Simulation summary

Formula & Space group & System & Method & Calculated direct band gap [eV] & experiment \\
\hline
Ga3AlAs2P2 & Cm, #8 & - & HSE & 2.129 & - \\
BaSrHfTiO6 & Pmmm, #47 & uniaxially strained by -3% along [001], zero transverse strain & r²SCAN & 2.861 & - \\
MgZnSSe & P3m1, #156 & (0001) in-plane biaxial strain of +2.4% & GW (G₀W₀@PBE) & 3.180 & - \\
La2ScAlO6 & P4/mmm, #123 & at a pressure of 8 GPa & GGA-PBE & 2.936 & - \\
Mg2ZnO3 & P-3m1 & -0.5% biaxial strain in the (11-20) plane & HSE06@PBE & 5.140 & - \\
BaSrZrTiO6 & F-43m & - & r²SCAN & 2.853 & - \\
NaSbBr2Cl2 & Pm, #6 & (100) in-plane biaxial strain of +1% & LDA & 1.996 & - \\
TlBiS2 & R-3m, #166 & - & revPBE & 0.549 & band gap = 0.4 eV \\
Sc2O2S & I4/mmm, #139 & lattice parameters set to Sc2O2Se values & rSCAN & 2.666 & - \\
Hf2PdPtGeSi & Pmm2 & - & PBE0 & 1.837 & - \\
WMoS4 & - & 2D sheet & LDA & 1.728 & - \\
rock-salt NaBr & Fm-3m & +3% biaxial strain in the (001) plane & GW (G₀W₀@PBE) & 6.407 & unstrained NaBr (rock-salt, Fm-3m): band gap = 7.5 eV (approximate) \\